Simulation summary

Compound & Symmetry & System & Functional & Remark & Result \\
\hline
Sn$_{2}$PbSrO$_{6}$ & P4/mmm & - & DFT (r2SCAN) & doubtful & direction-averaged hole mass m$_{h}$ (harmonic mean) 1.336 m_0 \\
Sn3S4Se2 & - & sheet, +0.75% uniaxial strain in its plane, at right angles to a shortest lattice vector & PBE+D3 & - & direction-averaged hole mass m$_{h}$ (harmonic mean) 0.390 m_0 \\
LiAgF2 & Pmn21 & - & DFT-PBEsol & - & direction-averaged hole mass m$_{h}$ (harmonic mean) 2.434 m_0 \\
YSiGeTaO8 & I-4m2 & - & DFT (r2SCAN) & - & direction-averaged hole mass m$_{h}$ (harmonic mean) 2.607 m_0 \\
Sr2HfTiO6 & Pmm2 & - & DFT (r2SCAN) & doubtful & direction-averaged hole mass m$_{h}$ (harmonic mean) 1.278 m_0 \\
NaKH$_{2}$Se$_{2}$ & Pm & same cell size and shape as KNaH$_{2}$S$_{2}$ & revPBE & - & direction-averaged hole mass m$_{h}$ (harmonic mean) 0.721 m_0 \\
AlNaCs$_{2}$F$_{6}$ & Fm$\bar{3}$m & - & DFT (LDA) & doubtful & direction-averaged hole mass m$_{h}$ (harmonic mean) 2.938 m_0 \\
TiZrLi$_{4}$Si$_{2}$O$_{10}$ & P4mm & +2.4% (001) biaxial strain & PW91+U & - & direction-averaged hole mass m$_{h}$ (harmonic mean) 1.520 m_0 \\
Ta$_{2}$LiNaO$_{6}$ & Amm2 & - & DFT-PBE & doubtful & direction-averaged hole mass m$_{h}$ (harmonic mean) 1.721 m_0 \\
rhombohedral BiAlO3 & R3c & +1.2% uniaxial strain along [0001] & DFT-PBEsol & doubtful & direction-averaged hole mass m$_{h}$ (harmonic mean) 1.850 m_0 \\
Hg6Si2O7 & C2/m & -0.8% uniaxial strain along [100] & PBE+D3(BJ) & - & direction-averaged hole mass m$_{h}$ (harmonic mean) 0.758 m_0; strain energy per atom 0.501 meV per atom; applied uniaxial stress (σ > 0 for tension) -1.113 GPa \\
H2O & P42nm & - & rSCAN & - & direction-averaged hole mass m$_{h}$ (harmonic mean) 2.295 m_0 \\
ZnMgO$_{2}$ & R$\bar{3}$m & [11$\bar{2}$0], [1$\bar{1}$00] shear strain component = +2.4% & DFT-PBEsol & - & direction-averaged hole mass m$_{h}$ (harmonic mean) 1.222 m_0 \\
BSbO$_{4}$ & P3$_{1}$21 & - & DFT (r2SCAN) & doubtful & direction-averaged hole mass m$_{h}$ (harmonic mean) 2.985 m_0 \\
K$_{2}$TiF$_{6}$ (dipotassium hexafluorotitanate) & P$\bar{3}$m1 & [11$\bar{2}$0], [1$\bar{1}$00] shear strain component = +3% & DFT-PBEsol & doubtful & direction-averaged hole mass m$_{h}$ (harmonic mean) 5.633 m_0 \\
AlGa$_{2}$N$_{3}$ & P3m1 & pressure: 6 GPa & PW91 & - & direction-averaged hole mass m$_{h}$ (harmonic mean) 0.633 m_0 \\